Computed values

crystal; case; method; remark; result
the gas-phase dissociative ionization e⁻ + Co(SiCl3)(CO)3 → Co(CO)3⁺ + SiCl3 + 2 e⁻; -; PBE0-D3(BJ)//ωB97X-D3(BJ); "not checked against measurements; the double hybrid and the other functionals disagree"; thermochemical threshold energy at 0 K 9.34 eV
the gas-phase reaction Ge(acac)2 → Ge(acac) + acac; acac: acetylacetonato; CCSD(T)//PBE0-D3(BJ); not checked against measurements; bond dissociation enthalpy at 298 K 334.8 kJ/mol